Calculated properties

r2SCAN+rVV10 predicts that a B atom (bonded to 3 F, and to O of the surface) of intact adsorbed BF3 on bare anatase-phase TiO2 (101) substrate (θ = 0.86 nm⁻²) has a smallest bond length d(B–F) of 1.35 Å, a largest bonded B–F distance of 1.54 Å, an adsorbate–surface B–O bond length of 1.48 Å and a perpendicular height above the outermost heavy atom of the adsorbate-free substrate of 1.5 Å.